DFT results

formula, symmetry, system, method, remark, result
Ta4Nb3, P6/mmm, -, WC, -, density of states within about 0.4 eV of the Fermi level 1.007 states/eV per atom
Sr2Ru4SiGe3, Amm2, -, HISS, -, density of states within about 0.4 eV of the Fermi level 0.159 states/eV per atom; energy of mixing from SrRu2Ge2 and SrRu2Si2 in the I4/mmm structure -4.583 meV/atom
monoclinic wolframite-type cupric tungstate, -, biaxially strained by +1% in the (010) plane, PBEsol, not the ground state; doubtful: two programs disagree under PBEsol, "density of states within about 0.4 eV of the Fermi level 0.306 states/eV per atom; spin polarisation near the Fermi level -36.86 %; mean in-plane stress, positive in tension 1.665 GPa"
SiTe2 (silicon ditelluride), Fd-3m, -, LDA (VWN), doubtful, density of states within about 0.4 eV of the Fermi level 0.622 states/eV per atom